According to ωB97M-V//r2SCAN+rVV10, the etch step *Hf + *NH2 + HF(g) + H2O(g) → *Hf-F + H2O(g) + NH3(g) (HF turning NH2 into NH3, with H2O as the proton's relay) on aminated m-HfO2(001) (3.8 bridging NH2/nm², 3.8 bridging OH/nm²) (1.06 nm^2 surface supercell) (remark: not checked against measurements; a better way to the gas may need less; the surface is metastable, as it has a lower form) has a desorption energy of both gaseous products of 1.85 eV.

According to ωB97M-V//r2SCAN+rVV10, the etch step *In + *OH + HF(g) + NH3(g) → *In-F + H2O(g) + NH3(g) (HF turning OH into H2O, with NH3 as the proton's relay, with its F going to In) on amorphous InGaZnO4 with 6.9 OH per nm² (1.16 nm² cell) (remark: not checked against measurements; a better way to the gas may need less; one patch of a glass that a learned potential made; other bonds change too; the surface is metastable, as it has a lower form) has a desorption energy of both gaseous products of 1.47 eV.

According to HSE06-D3(BJ)//r2SCAN+rVV10 with a CCSD(T) cluster correction, the etch step (*O)Si(OH)3 + H2O(g) + H2O(g) → *OH + H2O(g) + Si(OH)4(g) (H2O breaking the last Si-O back bond, with a second H2O as the proton's relay; once the site has reacted with 1 H2O) on hydroxylated α-quartz SiO2(0001) (9.7 geminal silanols/nm²) (supercell cross-section 1.44 nm²) (remark: not checked against measurements; a better way to the gas may need less) has a desorption energy of both gaseous products of 2.13 eV.

At the ωB97M-V//r2SCAN+rVV10 level, the etch step *Ga + *OH + HF(g) + H2O(g) → *Ga-F + H2O(g) + H2O(g) (HF turning OH into H2O, with H2O as the proton's relay) on GaAs(110), with one OH on each top Ga and one H on each top As (1.35 nm^2 surface supercell) (remark: not checked against measurements; a better way to the gas may need less; the surface is metastable, as it has a lower form) shows a desorption energy of both gaseous products of 1.41 eV.

According to HSE06-D3(BJ)//r2SCAN+rVV10, the etch step *Al + *NH2 + HF(g) + HF(g) → *Al-F + HF(g) + NH3(g) (HF turning NH2 into NH3, with a second HF as the proton's relay) on AlN(0001) with 75% of the top-layer Al atoms terminated by NH2 and 25% by NH3 (supercell cross-section 1.00 nm²) (remark: not checked against measurements; includes a rearrangement after desorption; the polar slab has an unscreened field) has a desorption energy of both gaseous products of -1.16 eV.

At the r2SCAN+rVV10 level, the etch step *Al + *OH + HF(g) + H2O(g) → *Al-F + H2O(g) + H2O(g) (HF turning OH into H2O, with H2O as the proton's relay) on a-Al2O3, surface OH number density = 7.2 per nm² (1.11 nm^2 surface supercell) (remark: not checked against measurements; a better way to the gas may need less; one patch of a glass that a learned potential made; the surface is metastable, as it has a lower form) shows a desorption energy of both gaseous products of 1.15 eV.